Computed values

With r2SCAN+rVV10//rev-vdW-DF2, we obtain for PF on the (111) surface of iridium (remark: the same calculation in rev-vdW-DF2 missed its lab check) a formation energy relative to HF(g), PH3(g) and H2(g) of -3.06 eV.
With optB88-vdW//rev-vdW-DF2, we obtain for Rh(PF3) on the (211) surface of rhodium (remark: the same calculation in rev-vdW-DF2 missed its lab check; some starts fell apart, so it may be short-lived) a ΔE_form (ref. Rh(s), HF(g), PH3(g), H2(g)) of -2.96 eV.
With r2SCAN+rVV10//rev-vdW-DF2, we obtain for Ru(C2H5) adsorbed on Ru(10-15) (remark: the same calculation in rev-vdW-DF2 missed its lab check) a ΔEf (vs. Ru(s), CH4(g), H2(g)) of 0.70 eV.
Calculations on Si-terminated TiSi(210) (lattice constants b < c < a) with adsorbed TiBr2 with RPBE//rev-vdW-DF2 (remark: the same calculation in rev-vdW-DF2 missed its lab check) yield a ΔEf (vs. Ti(s), HBr(g), H2(g)) of -3.30 eV.
With RPBE//rev-vdW-DF2, we obtain for Mo(N(CH3)2)2 adsorbed on Mo(111) (remark: the same calculation in rev-vdW-DF2 missed its lab check) a ΔE_form (ref. Mo(s), CH4(g), NH3(g), H2(g)) of 3.08 eV.
With DD-PBE0, we obtain for a water interstitial (H2O or 2 OH) in amorphous In-Ga-Zn oxide of atomic ratio In:Ga:Zn = 4:2:3 (at a site beside a void where it rests at charge 0 as two hydroxyls, with O bonded to Zn at 2.00 Å, In at 2.28 Å, In at 2.30 Å, and O bonded to Ga at 1.92 Å, In at 2.25 Å, Fermi level at the conduction band minimum, against water vapour) (remark: a learned potential made the glass; not checked against measurements, and a related check on crystals missed; without dispersion; one site in one model) a defect formation energy, q = 0 of -1.41 eV.
With DD-PBE0, we obtain for fluorine interstitial in melt-quenched amorphous InGaZnO4 (3 K/ps) (at a site where it rests at charge -1 as a fluoride ion, with F bonded to Zn at 2.06 Å, Zn at 2.08 Å, Fermi level at the conduction band minimum, against ½F2) (remark: a learned potential made the glass; not checked against measurements; one site in one model) a defect formation energy, q = -1 of -3.28 eV.
With r²SCAN, we obtain for fluorine incorporated in place of oxygen in an amorphous oxide of In, Ga and Zn in the atomic ratio 1:3:6 (at an O site originally bonded to Ga at 1.83 Å, Zn at 2.04 Å, In at 2.13 Å, Fermi level at the conduction band minimum, against ½F2 and ½O2) (remark: a learned potential made the glass; not checked against measurements; one site in one model; in a larger cell the conduction band may take its electrons) a defect formation energy, q = -1 of 0.51 eV.